Calculations on interfacial H in the Ir(111)/N-TaN(0001) coincidence interface (N-terminated TaN, WC structure type) (one solute atom per 1.02 nm², matched at 16:13 surface cells, rotated by 13.9°, TaN strained by 2.7% and 2.7%) with RPBE (remark: not checked against measurements; an idealized interface, with no sites tried inside the TaN) yield a segregation energy from an interstitial site in bulk Ir (negative if bound) (most stable site) of -1.60 eV.